Computed values

- aqueous conversion of [Ti(C3H6NO2)(OH)3(H2O)] (distorted octahedral, singlet, ligand bound by 1 amine N and 1 carboxyl O) to [Ti(C3H7NO2)(OH)4] (trigonal bipyramidal, singlet, ligand bound by 1 carboxyl O, protonated at amine N), balanced by liquid water; ligand, in any protonation state: β-alaninate: r2SCAN-D4/SMD//B3LYP-D4 with no outer waters (remark: not checked against measurements) standard-state Gibbs free energy change (25 °C) -10.5 kJ/mol
- aqueous conversion of [Pb(C3H2O4)(H2O)3] (distorted seesaw, singlet, ligand bound by 1 carboxyl O) to [Pb(C3H2O4)(H2O)2] (seesaw, singlet, ligand bound by 2 carboxyl O), balanced by liquid water; ligand, in any protonation state: malonate: ωB97M-V/SMD//B3LYP-D4 with no outer waters (remark: not checked against measurements) standard-state Gibbs free energy change (25 °C) -11.4 kJ/mol
- the aqueous conversion of [Fe(NH3)2(OH)(H2O)2]⁺ (trigonal bipyramidal, quintet) to [Fe(NH3)2(OH)(H2O)]⁺ (tetrahedral, quintet), balanced by liquid water: LC-ωPBE-D3(BJ)/SMD//B3LYP-D4 with no outer waters (remark: not checked against measurements) standard-state Gibbs free energy change (25 °C) -0.5 kJ/mol
- aqueous conversion of [TiO(OH)4]²⁻ (distorted square pyramidal, singlet) to [TiO2(OH)2]²⁻ (tetrahedral, singlet), reaction balanced with liquid water: ωB97M-V/SMD//B3LYP-D4 with no outer waters (remark: not checked against measurements) standard-state Gibbs free energy change (25 °C) 20.9 kJ/mol